First-principles data

1. a-La2Si2O7, reaction Si-O + HBr → Si-Br + H-O of one molecule with one Si-O bond, mean value for 2 representative bonds: rev-vdW-DF2 on r²SCAN+rVV10 geometries (remark: the same calculation in r2SCAN+rVV10 missed its lab check on reaction energies; a learned potential made the glass; the search is unsure in glasses with a metal; many such bonds gave no path) net reaction energy E_rxn (reference: molecule in vacuum and empty glass matrix, negative values favorable) 0.97 eV
2. a single Zr adatom at a close-packed step of Ir(100): r²SCAN+rVV10 relative energy of the lower-edge step site (terrace = 0) -0.452 eV
3. cubic indium sesquioxide, In-site Mo adjacent to O-site C (MoIn–CO), ground-state structure at each charge state q: HSE06 (remark: not checked against measurements) formation energy change ΔE_form at the VBM for defect charge +1 and a -1.5% hydrostatic change in cell volume -31 meV, formation energy change ΔE_form at the VBM for defect charge +1 and a +1.5% hydrostatic change in cell volume 28 meV, change in defect formation energy at -2% biaxial strain in the (001) plane, most favorable orientation, charge state +1, Fermi level at the VBM -23 meV, change in defect formation energy at +2% biaxial strain in the (001) plane, most favorable orientation, charge state +1, Fermi level at the VBM 40 meV, change in defect formation energy at -1% strain under uniaxial stress along [110] for charge state +1, most favorable orientation, Fermi level at the VBM -26 meV, change in defect formation energy at +1% strain under uniaxial stress along [110] for charge state +1, most favorable orientation, Fermi level at the VBM -19 meV
4. SiO2/Si(001) (model 2), Si dangling bond (backed by three Si, a model of the Pb1 centre) near the interface, 1.1 Å into the Si from interface 2, total charge 0, reaction: Si• + H2 → Si-H + H: HISS (remark: one path at one site in one model; the same calculation in HSE06 missed its lab check) reaction energy from isolated reactants to isolated products 1.15 eV
5. As3≡Ga• dangling bond near the Al2O3/In0.5Ga0.5As(110) interface, 0.8 Å into the In0.5Ga0.5As from interface 2, the lower (110) face of In0.5Ga0.5As against Al2O3, total charge 0, reaction: Ga-H → bare Ga + H in a nearby bond: r²SCAN (remark: one path at one site in one model; the bonds that change differ from those named; the products have a lower arrangement; only H's modes are counted; not checked against measurements) zero-point energy correction to the forward activation energy, with hydrogen -0.052 eV, ΔZPE of the forward barrier for D -0.037 eV, zero-point energy correction to the reverse barrier for hydrogen -0.060 eV, zero-point vibrational energy correction to the reverse activation barrier, deuterium isotope -0.043 eV, reaction ZPE change, products minus reactants, with ¹H 0.008 eV, zero-point energy contribution to ΔE of reaction, with deuterium 0.006 eV
6. F on N's site near the interface of SiO2 on the polar faces of GaN, 3.2 Å into the GaN from interface 1, the Ga face, (0001), of GaN against SiO2: HSE06 (remark: one site in one model; shallow levels aren't counted) charge state with minimum formation energy at the GaN VBM 2 e, q (EF at GaN CBM) 0.00 e
7. amorphous oxide of Ga and Zn in the atomic ratio 2:1, O atom (bonded to 2 Ga and 1 Zn; 2.66 Å from the defect) at interstitial H (charge -1; as H on metal; nearest metals Zn at 1.6 Å, Ga at 1.8 Å, Ga at 2.9 Å, Zn at 3.1 Å and Zn at 3.2 Å): r²SCAN (remark: such values missed their lab check; a learned potential made the glass; usually not the lowest form at this charge) C_Q(¹⁷O) 5.15 MHz, EFG tensor asymmetry 0.71
8. metathesis reaction IrHF5 + AlH3 → IrH2F4 + AlH2F in the gas phase: CCSD(T)//ωB97X-D3(BJ) (remark: not checked against measurements; a species has a lower, rearranged form; strong spin-orbit coupling is left out) molar reaction enthalpy ΔrH at T = 298 K -353.7 kJ mol⁻¹
9. Mo(NH2)(PF3)2* dissociation to Mo(PF3)2* + NH2* on β-Mo2N(001) (Mo/N termination): RPBE//rev-vdW-DF2 (remark: this method puts whole depositions too far uphill) reaction energy with each species adsorbed separately 0.40 eV
10. reaction Al(CH3)3* → Al(CH3)2* + CH3* on Al-terminated γ-TiAl(110) precovered with 17.5 F per nm², 1.37 nm² surface supercell: harmonic transition-state theory on rev-vdW-DF2 (remark: this method missed its lab check on clean surfaces' barriers; the surface itself rearranges; the layer rearranges into a lower form than its reference; the layer has a lower arrangement that the search missed; the barrier may be too high, as the path starts above the reactants' lowest state; the search may have missed a lower arrangement of the layer; may include a further rebuilding of the surface) log10 of the reverse reaction rate per site in s⁻¹ at unit coverages and 300 °C -4.3
11. elementary reaction SiH2I2* → SiH2I* + I* on Si-terminated WSi2(112) (tetragonal phase) at a preadsorbed Si coverage of 14.5 nm⁻², 1.24 nm² surface supercell: RPBE//rev-vdW-DF2 (remark: not checked against measurements; the surface itself rearranges; the layer rearranges into a lower form than its reference; an adsorbed state may be short-lived; the search may have missed a lower arrangement of the layer) reaction energy with each species adsorbed separately -1.11 eV
12. bare, unpassivated (10-10) AlN, surface Al atom (bonded to 3 N, and to C of the adsorbate; 0.1 Å above the adsorbate-free surface's top heavy atom) beside reacted AlEt3 (split into C4H10Al (on Al and N) and C2H5 (on Al)), coverage 1.08 × 10¹⁴ cm⁻²: HSE06 ΔSCF on r²SCAN+rVV10 geometries (remark: its lab check passed, but had no case like this; its calibration, in a metal, may not carry over; other products may be lower) Al 2p3/2 core-level binding energy (CLBE, from the surface's pre-adsorption vacuum level, aligned to one measured peak) 77.39 eV
13. zinc-blende ZnS, Zn-site Cr (CrZn), ground-state structure at each charge state q: HSE06 (remark: not checked against measurements) (1+/0) donor level above the valence band 0.85 eV, pressure coefficient of the (+1/0) transition level relative to the valence band maximum 2 meV/GPa, rate of change with pressure of EC − ET for the (+1/0) level 61 meV/GPa [experiment: ZnS (phase not stated): defect level above the valence band 1 eV (for Cr, single donor (0/+))]
14. gaseous NbF5(thf), name: pentafluoro(tetrahydrofuran)niobium: binary-encounter-Bethe (BEB) theory on Hartree-Fock orbitals with an ωB97M-V threshold (remark: not checked against measurements) electron-impact TICS at 100 eV 17.7 Å², electron-impact TICS at 200 eV 15.7 Å², electron-impact TICS at 500 eV 10.1 Å², electron-impact TICS at 1000 eV 6.37 Å²
15. near-interface Ge dangling-bond defect backed by one Ge and two Si at SiO2 on relaxed Si0.75Ge0.25(001), 0.9 Å into the Si0.75Ge0.25 from interface 1, total charge 0, reaction: Ge• + HCl → Ge-Cl + H: LC-ωPBE (remark: one path at one site in one model; the released atom ends up bonded, not free; an end point may not be fully relaxed; more than one step, with one saddle converged; the path dips below its end; the products have a lower arrangement; not checked against measurements) reverse energy barrier 0.68 eV
16. wet-etch step in which aqueous OH⁻ breaks the Si-O bond of the SiO2 cluster model SiF3-OSiH3, plus 6 explicit H2O, etchant conc. 1 M, proceeding associatively on a path other than the lowest found: ωB97M-V/SMD//B3LYP-D4 (remark: this method missed its lab check; rough, as a constrained structure stands in for a saddle) Gibbs energy of activation at 25 °C taken as the largest increase from the reactants or any preceding minimum 52.5 kJ mol⁻¹
17. otherwise unpassivated InAs(110) surface, reaction C2H5* → H* + C2H4(g) (β-hydride elimination; the group's β H atom goes to a surface As atom that is three or more bonds from its site) at two bonded surface atoms (In-C2H5 and bare As), surface cell area 1.57 nm²: rev-vdW-DF2//r²SCAN+rVV10 (remark: not checked against measurements) activation energy from the start of the reaction path 1.29 eV, reverse barrier height with respect to the products in their adsorbed state 0.81 eV
18. one Br atom on free-standing monolayer 1H-MoS2 with one S vacancy in the upper face: transition-state theory on rev-vdW-DF2 on r²SCAN+rVV10 geometries (remark: not checked against measurements; bonds of the sheet break open; the atom probably desorbs more easily than it passes; rough, by a factor of ten or more; no tunnelling) log10 of the escape rate through the sheet in s⁻¹ from where it lands coming from above, T = 25 °C -118.7, log10 of the escape rate through the sheet in s⁻¹ from where it lands coming from above, T = 400 °C -45.8
19. (0001) surface of β-Si3N4 terminated by NH2 (6.0 nm⁻²) and NH (6.0 nm⁻²), etch step (*N)SiF3 + CHF3(g) → *N(CHF2) + SiF4(g) (CHF3 breaking the last Si-N back bond; once the site has reacted with 2 HF), 1.50 nm² supercell: rev-vdW-DF2//r²SCAN+rVV10 (remark: not checked against measurements) E_ads of the reactant (negative if bound) -0.34 eV, E_rxn (non-interacting products minus non-interacting reactants) -0.45 eV, reaction energy from separated reactants to separated products at the most favorable site found -0.64 eV, reaction energy before product desorption (relative to isolated reactants) -0.74 eV
20. gaseous [ZnCl2]2, name: zinc dichloride dimer: binary-encounter-Bethe (BEB) theory on G0W0 levels//ωB97X-D3(BJ) (remark: not checked against measurements) electron-impact TICS at 12 eV 0.136 Å², electron-impact TICS at 15 eV 2.05 Å², electron-impact TICS at 20 eV 5.96 Å², electron-impact TICS at 30 eV 11.6 Å², electron-impact TICS at 50 eV 16.5 Å², electron-impact TICS at 70 eV 17.7 Å²
21. CH3O adsorbate on Ru(0001) predosed with 1.3 dmpd per square nanometre, 1.59 nm² cell, dmpd: 2,4-dimethylpentadienyl: rev-vdW-DF2 (remark: this method missed its lab check on clean surfaces; the clean surface's cell may differ in width) shift in adsorption energy vs. the clean surface (positive if weaker) 0.15 eV
22. Zn4SeS3 (P-43m, #215), Zn-site Ag (AgZn), chemically ordered alloy, growth conditions giving the lowest formation energy, Δμ(Ag) = -0.18 eV, Δμ(Zn) = -1.66 eV with respect to elemental Ag and Zn: r²SCAN with HSE06 band edges + a polaron self-interaction correction (remark: not checked against measurements) formation energy in the 0 charge state with the Fermi level at the valence band maximum 1.03 eV
23. beta-gallia, vacant Ga site adjacent to Ga-site Ca (VGa–CaGa), Ga sites: CN = 4 to O, d_avg = 1.84 Å, and CN = 6 to O, d_avg = 2.00 Å, M = 2 μB (q = 0), 1 μB (q = -1): r²SCAN + one-dimensional multiphonon theory with HSE06 coupling (remark: the same atoms are lower as another defect; the spin is unsure; the host also self-traps holes; from an extrapolated curve; near or past the s-wave limit, so it only shows fast capture; depends on where the coupling is taken; such values missed their lab check badly, and real capture can be far faster) hole-capture cross section of the -1 charge state at 300 K, direct multiphonon process 2.2e-13 cm²
24. zinc(II) oxide, Zn-site Fe (FeZn), M_tot = 5 μ_B at q = +1, M_tot = 4 μ_B at q = 0: DD-r²SCAN (remark: such values missed their lab check) E(q = +1, Req of q = 0) − E(q = +1, Req of q = +1) 1.01 eV, Huang–Rhys factor S for relaxation in charge state +1 from the geometry of charge state 0 16, effective vibrational energy ħΩ of the charge +1 state along the +1/0 configuration coordinate 60 meV, effective vibrational energy ħΩ of the charge 0 state along the +1/0 configuration coordinate 54 meV, emission linewidth at 0 K for hole capture by the 0 charge state 0.57 eV